Formula; Space group; Method; Result
CPbSi3; C2/m; rev-vdW-DF2; density of states within about 0.2 eV of the Fermi level 0.219 states/eV per atom
RuNiAl3; I4mm; WC; density of states within about 0.2 eV of the Fermi level 0.319 states/eV per atom
NbMoS4; P-6m2; DFT-LDA; density of states within about 0.2 eV of the Fermi level 0.423 states/eV per atom
Ni2PdPt2; Imm2; GGA-PBEsol; "density of states within about 0.2 eV of the Fermi level 1.609 states/eV per atom; spin polarisation near the Fermi level -49.92 %; largest spin moment on one atom 0.782 μB"